Crystal	Symmetry	Case	Method	Remark	Result
silver indium selenide (AgInSe2)	R-3m	C_Se, 3.85% C doping	PBEsol	-	density of states within about 0.4 eV of the Fermi energy 0.372 states/eV per atom
lithium calcium hafnium fluoride (Li2CaHfF8)	I-4	H_i⁰, 24-atom simulation cell	MS1	-	net spin magnetisation per cell 1 Bohr magnetons
ordered Sb2Se1.5Te1.5	Cm	2D sheet, 2 monolayers	rev-vdW-DF2	doubtful	electron affinity (EA) 5.0 eV
Ir6CoGa5 intermetallic	Immm	-	PBEsol	-	polycrystalline longitudinal sound velocity 4.796 km/s; transverse elastic wave velocity in the polycrystal 2.332 km/s; Debye characteristic temperature from elastic data 327.6 K
Ti2Ru3Ga intermetallic	P-3m1	-	MS-B86bl	-	density of states within about 0.4 eV of the Fermi energy 0.568 states/eV per atom
V2NiCu intermetallic	P4/mmm	(110) surface plane, slab thickness = 3.5 Å	PBEsol	-	work function φ 4.3 eV
SrCaAuAl intermetallic	Amm2	Ca_i⁰, 24-atom simulation cell	r2SCAN	-	density of states within about 0.4 eV of the Fermi energy 0.558 states/eV per atom
D019 MoIr3	-	Y_Ir, 1 of 18 replaced	r2SCAN+SOC	-	density of states within about 0.4 eV of the Fermi energy 0.698 states/eV per atom
TiMnIrSn	F-43m	neutral Ir-on-Sn antisite, 32-atom cell	PBEsol	-	computed gap between the highest occupied and lowest unoccupied levels 0.000 eV
calcium yttrium selenide (CaYSe2)	R-3m	P_Se, 1 of 14 replaced	PBEsol	-	density of states within about 0.4 eV of the Fermi energy 0.337 states/eV per atom
ordered InAs0.4Sb0.6	Imm2	-	PBEsol	-	formation energy from the elements -0.1 eV per atom
cesium chromium fluoride (Cs2CrF6)	Fm-3m	(110) surface plane, slab thickness = 12.6 Å	N12-SX	-	magnetic moment per atom 0.2 Bohr magnetons per atom
FePt5 intermetallic	P-62m	(10-10) surface plane, slab thickness = 12.4 Å	r2SCAN	-	average nearest-neighbour interatomic distance 2.672 angstrom; vertical distance between the film's topmost and bottommost nuclei 10.87 angstrom; minimum atomic pair distance r_min 2.605 angstrom
Sc2IrO6	P42/mnm	(001) surface, 9.3 Å film	r2SCAN	-	density of states within about 0.2 eV of the Fermi energy 0.776 states/eV per atom
Rb3NbS2Te2	Fmm2	-	MS1	-	electron effective mass m* 1.11 m_e
Pt4Pd3Al	C2/m	-	r2SCAN	-	lattice parameter a 5.531 angstrom; unit cell dimension b 5.532 angstrom; c 8.232 angstrom
Sc4CSeS2	I4/mmm	-	r2SCAN+rVV10	-	density of states within about 0.4 eV of the Fermi energy 0.353 states/eV per atom
La8As3Se5	R-3m	V_La⁰ (next to 2 As and 4 Se), 32-atom simulation cell	r2SCAN+SOC	-	density of states within about 0.4 eV of the Fermi energy 0.410 states/eV per atom
Ag2La4HgSn	Pmmm	-	HSE06	-	transverse elastic wave velocity in the polycrystal 1.625 km/s; Debye characteristic temperature from elastic data 175.8 K
ordered Ga0.5Al0.5P	P3m1	V_P⁰ (site 7 of 8), 48-atom simulation cell	PBEsol	doubtful: the moment doesn't fit the electron count, so bands are partly filled on this k-mesh	net spin magnetisation per cell 0.875 Bohr magnetons; highest spin magnetic moment among all atomic sites 0.058 Bohr magnetons
copper cadmium gallium sulfide (CuCd2GaS4)	Cm	-	r2SCAN	-	computed largest gap near E_F 0.280 eV; computed gap between the highest occupied and lowest unoccupied levels 0.280 eV
Zr6C5	C2/m	-	PBEsol	-	density of states within about 0.4 eV of the Fermi energy 0.284 states/eV per atom; polycrystalline shear modulus in the Voigt-Reuss-Hill approximation 148.4 GPa; Young's modulus E in the Hill approximation 355.7 GPa; Poisson's ratio (Hill) 0.199; polycrystalline longitudinal sound velocity 7.747 km/s; transverse elastic wave velocity in the polycrystal 4.751 km/s
zirconium oxide (Zr2O)	P-3m1	(11-20) surface plane, slab thickness = 8.2 Å	PBEsol	-	surface energy σ 2.0 J m-2
YPt9Ga2 intermetallic	P4/mmm	V_Pt⁰ (site 1 of 4), 24 atoms per supercell, pure elements as reference	PBEsol	-	E_f 1.7 eV